Q: What does r2SCAN meta-GGA give for In5IrNa [No. 123]?
A: The Ir 5d PDOS at EF (states/eV/Ir atom) is 0.42, the In 5s PDOS at EF (states/eV/In atom) is 0.086 and the In 5p PDOS at EF (states/eV/In atom) is 0.30.

Task: estimate the r2SCAN meta-GGA result for BrF3FrSb [No. 2].
Answer: mean Bader charge on francium atoms 0.93 e, mean Bader charge on antimony atoms 2.06 e, mean Bader charge on bromine atoms -0.69 e and mean Bader charge on fluorine atoms -0.77 e

Task: estimate the r2SCAN+rVV10 result for Hf4SiTe5 [No. 12].
Answer: plasma energy 2.78 eV, square root of the mean-square Fermi velocity 4.40 ×10⁵ m/s, bulk resistivity × electron mean free path 30.6 ×10⁻¹⁶ Ω m², lowest plasma frequency ωp 1.67 eV, ħω_p (max) 3.70 eV and product of resistivity and electron mean free path along the most favourable axis 19.1 ×10⁻¹⁶ Ω m²

Task: estimate the HSE06 hybrid DFT result for HgI4SnTl2 [No. 12].
Answer: calculated minimum direct energy gap 1.93 eV, calculated band-gap energy (incl. SOC) 1.61 eV and calculated smallest direct gap including spin–orbit coupling (SOC) 1.72 eV

Task: estimate the r2SCAN meta-GGA result for Sr4Sn2N [I41/amd].
Answer: calculated band-gap energy (incl. SOC) 0.00 eV

Task: estimate the r2SCAN meta-GGA result for CoGa2Ti [No. 63].
Answer: Ti 3d PDOS at EF (states/eV/Ti atom) 0.78, Co 3d PDOS at EF (states/eV/Co atom) 0.75, Ga 4s PDOS at EF (states/eV/Ga atom) 0.012 and Ga 4p PDOS at EF (states/eV/Ga atom) 0.15

Task: estimate the r2SCAN meta-GGA result for Cu2RuSc8 [No. 12].
Answer: imaginary part of the interband dielectric function at 3 eV 13 and imaginary part of the interband dielectric function at 5 eV 6.2

Task: estimate the r2SCAN meta-GGA result for SiSn2Ti3Zr3 [No. 189].
Answer: bulk modulus B0 120 GPa

Task: estimate the r2SCAN+rVV10 result for Cl2IIn [No. 12].
Answer: in-plane effective electron mass m*e,∥ 1.3 m₀, electron density-of-states effective mass 1.9 m₀, effective DOS Nc (T = 300 K) 6.4e+19 cm^-3, splitting between the lowest and second-lowest conduction bands 0.26 eV, effective hole mass 1.9 m₀ and in-plane hole effective mass m*h,∥ 2.3 m₀

Q: What does r2SCAN meta-GGA give for MgTi4AlN2 [P-6m2]?
A: The imaginary part of the interband dielectric function at 0.5 eV is 57, the imaginary part of the interband dielectric function at 0.75 eV is 49, the imaginary part of the interband dielectric function at 1 eV is 41, the imaginary part of the interband dielectric function at 1.25 eV is 25, the imaginary part of the interband dielectric function at 1.5 eV is 19 and the imaginary part of the interband dielectric function at 2 eV is 18.

Q: What does r2SCAN+rVV10 give for La4P5Zr [No. 79]?
A: The ΔHf is -1.71 eV atom⁻¹.

Task: estimate the r2SCAN meta-GGA result for AgNi2Te3 [P-3m1].
Answer: mean Bader basin volume V_Bader of Ag 21.5 Å3, mean Bader basin volume V_Bader of Ni 13.2 Å3 and mean Bader basin volume V_Bader of Te 28.3 Å3